Simulation summary

Formula, Symmetry, Functional, Result
Nb14WMo, Cmmm, DFT-r2SCAN, bare intraband plasma frequency ħω_p 6.87 eV; minimum unscreened ħω_p over polarizations 5.97 eV; lowest plasmon frequency 10.64 eV; localised surface plasmon Q factor (−ε1/ε2) for 633 nm light 0.13; total solar absorptance of an opaque surface 31 %; T_vis of a 10 nm film 19 %
PdCs2H4, P42/mnm, r²SCAN+rVV10, ratio of bulk to shear moduli (K/G) 2.85; longitudinal speed of sound 2.32 km s⁻¹; transverse sound velocity 1.13 km s⁻¹; average speed of sound 1.27 km s⁻¹; T_Debye 132 K; κ_min 0.31 W m-1 K-1
NbPdNiTe3, P21/m, r²SCAN+rVV10, reflectivity at 450 nm 45 %; reflectivity at 550 nm 43 %; reflectivity at 633 nm 42 %; reflectivity at 650 nm 42 %
Cu3Te2S, Cmcm, DFT-r2SCAN, absorptive part of the interband relative permittivity at 3 eV 4.5; absorptive part of the interband relative permittivity at 5 eV 9.1
SrScPt2Zn2, P-3m1, DFT-r2SCAN, magnitude of e²qQ/h at the Sc site 6.66 MHz; highest Sc NQR frequency 1.43 MHz; principal EFG component Vzz at the Zn site 6.34 ×10²¹ V/m²; quadrupole asymmetry parameter for zinc 0.00; magnitude of e²qQ/h at the Zn site 18.7 MHz; highest Zn NQR frequency 5.61 MHz
ZnAu14Mn, Amm2, DFT-r2SCAN, calculated VBM–CBM gap 0.00 eV
WCrAl, P3m1, DFT-r2SCAN, ρλ along the worst axis 140 ×10⁻¹⁶ Ω m²
C10H13ClN4O, Cc, DFT-HSE06, calculated VBM–CBM gap 4.02 eV
Sn2Y5Si2, Cmce, DFT-r2SCAN, principal EFG component Vzz at the Sn site 13.4 ×10²¹ V/m²; quadrupole asymmetry parameter for tin 0.30; principal EFG component Vzz at the Si site 3.37 ×10²¹ V/m²; quadrupole asymmetry parameter for silicon 0.21
Sc5Y3S8, R-3m, DFT-r2SCAN, energy width ΔE of the hyperbolic window 0.00 eV; average interband ε₂ between 800 and 2500 nm 3.4
PdInSn, F-43m, DFT-r2SCAN, number of electrons in occupied 5s states per Sn atom 1.4; barycentre of the filled part of the Sn 5s band referenced to the Fermi energy -7.42 eV; number of electrons in occupied 5p states per Sn atom 2.5; barycentre of the filled part of the Sn 5p band referenced to the Fermi energy -3.30 eV
La8Cu2Zn, C2/m, DFT-r2SCAN, reflectivity at 450 nm 66 %; reflectivity at 550 nm 68 %; reflectivity at 633 nm 68 %; reflectivity at 650 nm 68 %